Calculated properties

| crystal | space group | functional | remark | O vacancy migration barrier for 3D diffusion (HSE06) [eV] |
|---|---|---|---|---|
| Al2VO5 | Cmcm | HSE06 (on a learned potential's structures, which DFT didn't relax again where its forces were small, with any size correction from that potential's own relaxations, and in HSE06's lattice) | here with no correction for the supercell's size | 1.44 |